Simulation summary

Task: estimate the B3LYP-D4/C-PCM with 12 explicit outer waters result for [RuF3(OH)3]²⁻ in aqueous solution (geometry: octahedral, multiplicity: 3).
Answer: mean bond length from Ru to F 2.006 Å, mean bond length from Ru to hydroxide 1.945 Å, number of hydrogen bonds donated to the outer waters 1 and number of hydrogen bonds accepted from the outer waters 8

Q: What does B3LYP-D4/C-PCM with 12 explicit outer waters give for the monoanion [RuF3(OH)(H2O)2]⁻ in water solution (octahedral structure, 2S + 1 = 2)?
A: The mean bond length from Ru to F is 2.024 Å, the mean bond length from Ru to hydroxide is 1.975 Å, the mean bond length from Ru to water is 2.115 Å, the number of hydrogen bonds donated to the outer waters is 5 and the number of hydrogen bonds accepted from the outer waters is 8.

Task: estimate the B3LYP-D4/C-PCM with 12 explicit outer waters result for [RuF(OH)4(H2O)]²⁻ in aqueous solution (octahedral structure, 2S + 1 = 2).
Answer: mean bond length from Ru to F 2.079 Å, mean bond length from Ru to hydroxide 2.041 Å, mean bond length from Ru to water 2.167 Å, number of hydrogen bonds donated to the outer waters 5 and number of hydrogen bonds accepted from the outer waters 10

Task: estimate the B3LYP-D4/C-PCM with 12 explicit outer waters result for aqueous [RuF6]³⁻ (octahedral, doublet).
Answer: mean bond length from Ru to F 2.022 Å, number of hydrogen bonds donated to the outer waters 0.00 and number of hydrogen bonds accepted from the outer waters 12

Task: estimate the B3LYP-D4/C-PCM with 12 explicit outer waters result for aqueous [RuO2F(OH)2]⁻ (trigonal bipyramidal, singlet) (remark: a closed shell was kept, though an open one is lower).
Answer: mean bond length from Ru to F 2.083 Å, mean bond length from Ru to oxo 1.683 Å, mean bond length from Ru to hydroxide 1.918 Å, number of hydrogen bonds donated to the outer waters 2 and number of hydrogen bonds accepted from the outer waters 6